Calculated properties

| formula | symmetry | case | functional | result |
|---|---|---|---|---|
| FeNi2 | Cmcm, #63 | - | EAM (force field) | isotropic shear modulus μ (Hill approximation) 129.4 GPa; Young's modulus E in the Hill approximation 331.8 GPa; max. Γ phonon freq. (computed cell) 448.2 1/cm; energy relative to the I4/mmm ordering 19.83 meV/atom |
| wurtzite aluminum monophosphide | - | - | MACE-MPA-0 (machine-learned potential) | isotropic shear modulus μ (Hill approximation) 43.05 GPa; Young's modulus E in the Hill approximation 111.7 GPa; elastic tensor component C11 152.6 GPa; elastic tensor component C12 69.26 GPa; elastic tensor component C13 50.72 GPa; elastic tensor component C33 180.5 GPa |
| MgZnO2 | R-3m, #166 | - | MACE-MPA-0+D3(BJ) (machine-learned potential) | isotropic shear modulus μ (Hill approximation) 84.61 GPa; Young's modulus E in the Hill approximation 217.6 GPa; E − E(Cm) -14.18 meV/atom |
| Fe8PtNi3 | P-3m1, #164 | - | EAM (force field) | isotropic shear modulus μ (Hill approximation) 39.28 GPa; Young's modulus E in the Hill approximation 107.8 GPa; elastic tensor component C11 237.9 GPa; elastic tensor component C12 108.9 GPa; elastic tensor component C13 75.82 GPa; elastic tensor component C33 265.9 GPa |
| cubic perovskite ScLaO3 | - | on the lattice of ScInO3 | r2SCAN | isotropic shear modulus μ (Hill approximation) 104.0 GPa; Young's modulus E in the Hill approximation 264.0 GPa; elastic tensor component C11 388.8 GPa; elastic tensor component C12 92.60 GPa; elastic tensor component C44 81.75 GPa |
| SnSi7 | P-4m2, #115 | - | PET-OMat-S (machine-learned potential) | isotropic shear modulus μ (Hill approximation) 49.58 GPa; Young's modulus E in the Hill approximation 122.5 GPa; elastic tensor component C11 149.8 GPa; elastic tensor component C12 27.98 GPa; elastic tensor component C13 52.30 GPa; elastic tensor component C33 128.1 GPa |
| VNiSi | F-43m | - | PET-OMat-S (machine-learned potential) | isotropic shear modulus μ (Hill approximation) 72.48 GPa; Young's modulus E in the Hill approximation 188.6 GPa; elastic tensor component C11 237.9 GPa; elastic tensor component C12 118.4 GPa; elastic tensor component C44 82.46 GPa |
| Hg2Mg2SeSTe2 | Pmm2, #25 | - | PET-OMAD-S (machine-learned potential) | isotropic shear modulus μ (Hill approximation) 11.52 GPa; Young's modulus E in the Hill approximation 31.71 GPa; ν_VRH 0.377; longitudinal sound velocity vl (polycrystalline) 3.188 km/s; transverse wave speed cT in a polycrystalline solid 1.417 km/s; Debye temperature from elastic constants 154.0 K |
| B4N3P | Pmm2 | - | PET-MAD-S 1.6 (machine-learned potential) | isotropic shear modulus μ (Hill approximation) 262.3 GPa; Young's modulus E in the Hill approximation 599.8 GPa; ν_VRH 0.143; empirical-model Hv 39.61 GPa; longitudinal sound velocity vl (polycrystalline) 13.73 km/s; transverse wave speed cT in a polycrystalline solid 8.862 km/s |
| Al6NP5 | C222, #21 | - | GFN1-xTB (tight binding) | isotropic shear modulus μ (Hill approximation) 36.36 GPa; Young's modulus E in the Hill approximation 93.39 GPa; ν_VRH 0.284; empirical-model Hv 5.491 GPa; longitudinal sound velocity vl (polycrystalline) 7.235 km/s; transverse wave speed cT in a polycrystalline solid 3.973 km/s |
| Al2PAs | R3m, #160 | - | SevenNet-l3i5 (machine-learned potential) | isotropic shear modulus μ (Hill approximation) 35.63 GPa; Young's modulus E in the Hill approximation 92.68 GPa; elastic tensor component C11 137.1 GPa; elastic tensor component C12 56.74 GPa; elastic tensor component C13 43.52 GPa; elastic tensor component C33 136.1 GPa |
| Sn2GeSiO8 | Cmmm | - | rigid-ion Morse (force field) | isotropic shear modulus μ (Hill approximation) 130.4 GPa; Young's modulus E in the Hill approximation 334.0 GPa |
| Hf2Sn3O10 | R-3m, #166 | - | SevenNet-l3i5 (machine-learned potential) | isotropic shear modulus μ (Hill approximation) 56.00 GPa; Young's modulus E in the Hill approximation 150.3 GPa; elastic tensor component C11 310.0 GPa; elastic tensor component C12 125.2 GPa; elastic tensor component C13 170.8 GPa; elastic tensor component C33 148.2 GPa |
| AgSrN | P4_2/mmc, #131 | - | PBE | isotropic shear modulus μ (Hill approximation) 34.11 GPa; Young's modulus E in the Hill approximation 87.69 GPa; elastic tensor component C11 170.6 GPa; elastic tensor component C12 41.70 GPa; elastic tensor component C13 32.11 GPa; elastic tensor component C33 90.31 GPa |
| Ba2SnO4 (dibarium stannate) | I4/mmm, #139 | - | rigid-ion Morse (force field) | isotropic shear modulus μ (Hill approximation) 48.70 GPa; Young's modulus E in the Hill approximation 125.8 GPa; elastic tensor component C11 188.1 GPa; elastic tensor component C12 61.75 GPa; elastic tensor component C13 56.29 GPa; elastic tensor component C33 181.9 GPa |
| MgCdO2 | P3m1, #156 | on the lattice of MgZnO2 | MACE-MPA-0 (machine-learned potential) | isotropic shear modulus μ (Hill approximation) 13.07 GPa; Young's modulus E in the Hill approximation 38.39 GPa; elastic tensor component C11 214.6 GPa; elastic tensor component C12 188.6 GPa; elastic tensor component C13 197.8 GPa; elastic tensor component C33 240.8 GPa |
| CdI2-type hafnium(IV) selenide | - | - | PBE+D3(BJ) | isotropic shear modulus μ (Hill approximation) 27.16 GPa; Young's modulus E in the Hill approximation 65.40 GPa; elastic tensor component C11 120.6 GPa; elastic tensor component C12 23.60 GPa; elastic tensor component C13 8.96 GPa |
| MgCd2PAs | P3m1, #156 | - | LDA | isotropic shear modulus μ (Hill approximation) 25.73 GPa; Young's modulus E in the Hill approximation 68.71 GPa; elastic tensor component C11 110.6 GPa; elastic tensor component C12 65.01 GPa; elastic tensor component C13 41.20 GPa; elastic tensor component C33 112.1 GPa |
| SrAl2TiO6 | P4/mmm, #123 | - | CHGNet 0.3.0 (machine-learned potential) | isotropic shear modulus μ (Hill approximation) 95.26 GPa; Young's modulus E in the Hill approximation 247.5 GPa; elastic tensor component C11 350.7 GPa; elastic tensor component C12 122.5 GPa; elastic tensor component C13 128.9 GPa; elastic tensor component C33 389.0 GPa |
| SiGe | Pmna | - | MACE-MPA-0 (machine-learned potential) | isotropic shear modulus μ (Hill approximation) 46.19 GPa; Young's modulus E in the Hill approximation 116.0 GPa |
| GeSi3O8 | C2/m, #12 | - | MACE-MPA-0 (machine-learned potential) | isotropic shear modulus μ (Hill approximation) 182.2 GPa; Young's modulus E in the Hill approximation 443.4 GPa; ν_VRH 0.217; longitudinal sound velocity vl (polycrystalline) 10.42 km/s; transverse wave speed cT in a polycrystalline solid 6.263 km/s; Debye temperature from elastic constants 1011 K |
| TiZn | Pm-3m, #221 | on the lattice of MnZn | PET-OMat-S (machine-learned potential) | isotropic shear modulus μ (Hill approximation) 66.42 GPa; Young's modulus E in the Hill approximation 179.1 GPa; elastic tensor component C11 226.4 GPa; elastic tensor component C12 182.2 GPa; elastic tensor component C44 133.0 GPa; ν_VRH 0.348 |
| Sn3Ge4Si3 | Cm | - | GFN1-xTB (tight binding) | isotropic shear modulus μ (Hill approximation) 24.08 GPa; Young's modulus E in the Hill approximation 64.22 GPa; ν_VRH 0.333; empirical-model Hv 3.636 GPa; longitudinal sound velocity vl (polycrystalline) 4.510 km/s; transverse wave speed cT in a polycrystalline solid 2.255 km/s |
| GdGa2AlO6 | Cm, #8 | - | MACE-MPA-0 (machine-learned potential) | isotropic shear modulus μ (Hill approximation) 42.69 GPa; Young's modulus E in the Hill approximation 114.8 GPa; ν_VRH 0.344; longitudinal sound velocity vl (polycrystalline) 5.570 km/s; transverse wave speed cT in a polycrystalline solid 2.717 km/s; Debye temperature from elastic constants 396.4 K |